Calculated properties

1. sodalite-type Sr4Al6O12Te: DFT-r2SCAN magnetic moment 0.00 μB per atom
2. MoMnRh2 in I4/mmm: DFT-r2SCAN magnetic moment 0.00 μB per atom
3. Sb2SiS3F4 in P31m: r²SCAN+rVV10 magnetic moment 0.00 μB per atom
4. KAsSe2 in Ama2: DFT-r2SCAN magnetic moment 0.00 μB per atom